Calculations on MoAu$_{2}$ [Cmcm] with PBEsol+DMFT yield a largest paramagnetic-state d-shell local moment at long times of 0.302 μ_B, a maximum instantaneous local moment of a d shell of 1.871 μ_B and a quasiparticle mass enhancement of 1.203. With r2SCAN-L, we obtain for MnPt$_{3}$Pd [Imm2] (remark: not the ground state) a density of states N(E) averaged over approximately E$_{F}$ ± 0.2 eV of 1.107 states/eV per atom, an electron spin polarization in an energy window around E$_{F}$ of 17.97 % and a largest local spin magnetic moment μ$_{spin}$ of 3.852 μ_B. Calculations on C$_{14}$H$_{24}$Pb$_{2}$ [C2/m] with r2SCAN+D3(BJ) yield a calculated min. direct gap of 4.562 eV. With AM05, we obtain for AgPd$_{7}$Al$_{8}$ [Cm] (remark: doubtful: it includes the strain energy of another functional's geometry) an E$_{f}$ of -0.62 eV per atom. Calculations on Cs$_{2}$AgRhCl$_{6}$ [Fm-3m] with OFR2 yield an E$_{f}$ of -1.34 eV per atom. Calculations on C$_{22}$H$_{14}$N$_{2}$O$_{2}$S [C2/c] with r2SCAN+D4 (remark: doubtful) yield a m$_{e}$* of 3.83 m_e. With SOGGA, we obtain for AgCo$_{8}$ [I4/mmm] a density of states N(E) averaged over approximately E$_{F}$ ± 0.2 eV of 0.973 states/eV per atom, an electron spin polarization in an energy window around E$_{F}$ of -67.77 % and a largest local spin magnetic moment μ$_{spin}$ of 1.638 μ_B. With PBEsol+U, we obtain for TiVO$_{4}$ [Pmc2$_{1}$] (+0.75% biaxial strain in the (001) plane) a largest local spin magnetic moment μ$_{spin}$ of 1.075 μ_B. With r2SCAN, we obtain for Au$_{2}$O (aurous oxide) [Imma] a density ρ of 12.98 g/cm3. With LDA, we obtain for RbTlZn2Sb2 [P-3m1] (remark: doubtful: it includes the strain energy of another functional's geometry) an E$_{f}$ of -0.16 eV per atom. Calculations on Se (elemental selenium) [C222$_{1}$] (-3% uniaxial strain along [010], other dimensions held) with HSE12 yield a m$_{e}$* of 0.59 m_e. Calculations on Hf12Te3S [P1] (+3.6% biaxial strain in the (001) plane) with PBEsol yield a calculated band gap of 0.00 eV. Calculations on LaLi$_{2}$Au$_{3}$ [P4/mmm] with PBEsol yield a calculated band gap of 0.00 eV. With MS0, we obtain for Mn$_{5}$InAl$_{4}$ [P4/mmm] a density of states N(E) averaged over approximately E$_{F}$ ± 0.2 eV of 0.426 states/eV per atom, an electron spin polarization in an energy window around E$_{F}$ of -35.75 % and a largest local spin magnetic moment μ$_{spin}$ of 2.672 μ_B. Calculations on NiIn$_{2}$AlO$_{6}$ [R3] with PBEsol yield a mean atomic volume of 10.3 Å³ per atom. With EAM (force field), we obtain for Pd8Ag [I4/mmm] (+1.2% biaxial strain in the (001) plane) a mean atomic volume of 15.0 Å³ per atom.